rev-vdW-DF2//r2SCAN+rVV10 gives Ta(NMe2)5 adsorbed on amorphous SiO2 with 4.1 OH per nm² (coverage 0.69 per nm², reacted: TaC10H31N5 (with H from the surface, on O)) (remark: the same calculation in r2SCAN+rVV10 missed its lab check; one small patch, and a learned potential made the glass; the surface is metastable, as it has a lower form; other products may be lower) a reactive adsorption energy from the gas (negative if exothermic) of -1.89 eV.
HSE06 on r2SCAN geometries predicts that a Zn atom (bonded to 4 O; 2.42 Å from the defect) at interstitial H (charge -1; as a hydroxyl; nearest metals Zn at 2.4 Å, Zn at 2.5 Å, In at 2.5 Å, Zn at 2.5 Å and In at 2.9 Å) in amorphous In-Ga-Zn-O (In:Ga:Zn = 5:1:6) (remark: such values missed their lab check; a learned potential made the glass; metals trap two of the electrons, and in HSE06 such forms are almost never as stable as charge +1; includes a lasting rearrangement of the glass) has a quadrupole coupling C_Q of ⁶⁷Zn of -24.5 MHz.
HSE06 ΔSCF predicts that a Hf atom (bonded to 6 O at 2.01 to 2.20 Å; 5.8 Å into the amorphous HfO2 from the interface) in a stack of HfO2 on In-terminated InP(001) (remark: atoms' shifts narrowly missed their lab check; one small model of the interface; the frozen core made Hf's shifts 21% too large in test molecules) has a core-level Hf 4f binding-energy shift (relative to the mean line inside the amorphous HfO2) of 0.03 eV.
r2SCAN gives Cl at the Σ9 symmetric tilt grain boundary with [1-10] tilt axis and (221) habit plane in fcc Ir (solute concentration at the boundary of 1 atom/0.89 nm²) (remark: this method missed its lab check) a segregation energy from a substitutional site in bulk Ir (negative if bound) (most stable site) of -1.86 eV.
LC-ωPBE-D3(BJ)/SMD//B3LYP-D4 with no outer waters and a literature proton hydration energy gives the aqueous equilibrium [Fe(NH3)3(H2O)3]³⁺ ⇌ [Fe(NH3)3(OH)(H2O)2]²⁺ + H⁺ (remark: the same calculation in ωB97M-V/SMD missed its lab check; the method's mean absolute error on like measurements is 4.1 log units) a pKa at 25 °C of -2.6.
PBEsol (partly with r2SCAN force constants) + T-matrix and Boltzmann transport gives Co on Al's site in α-Al2O3 in R-3c (neutral, 1e20 defects/cm³, averaged over directions) (remark: the same calculation in r2SCAN missed its lab check) a reduction of the lattice thermal conductivity at 300 K of 7.0 % and an added thermal resistivity at 300 K of 2.1 m K/kW.
DD-PBE0 predicts that a substitutional nitrogen impurity (N_O) in amorphous In-Ga-Zn-O of composition In:Ga:Zn = 2:3:1 (O site, first shell in the undefected cell: 2 Ga at 1.94, 2.06 Å + 2 In at 2.23, 2.37 Å) (remark: a learned potential made the glass; not checked against measurements, and a related check on crystals missed; one site in one model) has a reaction energy of filling the O vacancy (negative if favourable) (from ½N2, charge 0 when empty and -1 when filled, Fermi level at the conduction band minimum) of -0.93 eV and a reaction energy of filling the O vacancy (negative if favourable) (from ½N2, charge +2 when empty and -1 when filled, Fermi level at the conduction band minimum) of -1.70 eV.
BEEF-vdW on rescaled rev-vdW-DF2 geometries predicts that a single In impurity on a lattice site in the uppermost plane of the stepped (10-15) surface of Ru (remark: the same calculation in rev-vdW-DF2 missed its lab check on pure metals) has a substitution energy (In taken from gaseous InH3 minus 3/2 H2, Ru returned to solid Ru) of -3.70 eV and a segregation energy (from the like site 3.9 Å deep, negative if this site is favored) of -2.60 eV.
r2SCAN+rVV10 predicts that orthorhombic Pca2_1 Hf0.5Zr0.5O2 with Al and Y on 3.12% and 3.12% of the cation sites and compensating V_O on 1.56% of the O sites (zero stress, single Hf15Zr15AlYO63 SQS, single domain, axis 1 ∥ long axis, axis 3 ∥ P (fluorite reference)) (remark: not checked against measurements) has an elastic constant C44 of 83 GPa, an elastic constant C55 of 79 GPa and an elastic constant C66 of 117 GPa.
r2SCAN+rVV10 gives one tin atom on an unsupported 1T-SnS2 monolayer with two sulfur vacancies, one on each side, at the closest possible distance (remark: this method missed its lab check) a binding energy (at its deepest site, against the free atom, positive if bound) of 3.56 eV, an energy relative to the free atom (at the transition state for passing through) of -1.48 eV, an energy relative to bulk Sn (at its deepest site) of -0.17 eV, an energy relative to bulk Sn (at the transition state for passing through) of 1.91 eV, an energy relative to an adatom on the pristine sheet (at its deepest site) of -1.22 eV and an energy relative to an adatom on the pristine sheet (at the transition state for passing through) of 0.86 eV.
rev-vdW-DF2 gives SiI4 adsorbed on Ni/Si-terminated NiSi(111) (remark: this method missed its lab check on binding energies; some starts fell apart, so it may be short-lived) a harmonic free energy of adsorption at 10 Pa (200 °C) of 0.52 eV, a harmonic free energy of adsorption at 10 Pa (300 °C) of 0.78 eV and a harmonic free energy of adsorption at 10 Pa (400 °C) of 1.04 eV.
PBE0-D3(BJ)//ωB97X-D3(BJ) predicts that the gas-phase dissociative electron attachment e⁻ + Al(MeCp)Me → AlMe + MeCp⁻ (remark: not checked against measurements) has a thermochemical threshold energy at 0 K of 0.52 eV.
r2SCAN-D4//rev-vdW-DF2 gives solid Ti(hmds)2Cl2 (crystal of discrete molecules, P212121, 4 f.u. per primitive cell) (remark: the same calculation in rev-vdW-DF2 missed its lab check on differences between like compounds) a static sublimation energy (no vibrations) of 104.3 kJ/mol, a sublimation enthalpy at 298 K (estimated as the static energy minus 2RT) of 99.3 kJ/mol and a D4 dispersion part of the static sublimation energy of 77.9 kJ/mol.
r2SCAN with semicore states predicts that an O atom (bonded to 3 In at 2.11 to 2.22 Å) in amorphous oxide of In and Ga in the atomic ratio 3:1 (pristine, quenched model 4) (remark: such values missed their lab check; a learned potential made the glass) has a quadrupole coupling C_Q of ¹⁷O of 3.83 MHz.
PBE0-D3(BJ)//ωB97X-D3(BJ) gives the electron-impact fragmentation of SiF2I2 gas into the cation SiF2I⁺ and the atomic anion I⁻ (remark: not checked against measurements) a thermochemical threshold energy at 0 K of 8.40 eV.
r2SCAN-D4//ωB97X-D3(BJ) predicts that the gas-phase dissociative ionization e⁻ + Sn(OH)(acac) → Sn(acac)⁺ + OH + 2 e⁻ (acac: acetylacetonato) (remark: not checked against measurements) has a thermochemical threshold energy at 0 K of 9.67 eV.